## Sr3La3P3Te2Se (Cm)
optB88-vdW results
remark: doubtful: it includes the strain energy of another functional's geometry
excess enthalpy over a mechanical mixture of R3m SrLaPSe and R3m SrLaPTe: 8.312 meV atom⁻¹